Simulation summary

Crystal & Symmetry & Functional & Result \\
\hline
As₅Sc₆Se & C2/m & PBEsol & mean distance from Sc to its 6 nearest neighbours 2.704 Å \\
Ga₂ScSe₆Y₃ & Cm & r2SCAN & mean distance from Sc to its 6 nearest neighbours 2.780 Å; mean distance from Ga to its 6 nearest neighbours 2.936 Å \\
NbO₈ScTaY & P2 & PBEsol & mean distance from Sc to its 6 nearest neighbours 2.143 Å; mean distance from Y to its 6 nearest neighbours 2.252 Å \\
ScInLa2Se6 & Pm & HSE06 & mean distance from Sc to its 6 nearest neighbours 2.746 Å; mean distance from In to its 6 nearest neighbours 2.812 Å \\
YSc2In3Te6 & C2/m & r2SCAN & mean distance from Sc to its 6 nearest neighbours 2.973 Å \\
LaScLu2S6 & Pmn21 & r2SCAN & mean distance from Sc to its 6 nearest neighbours 2.677 Å \\
Sc2V3O8 & C2/m & r2SCAN & mean distance from Sc to its 6 nearest neighbours 2.134 Å \\
ordered ScSbS₁.₅Te₁.₅ & Pm & HSE06+D3 & mean distance from Sc to its 6 nearest neighbours 2.779 Å \\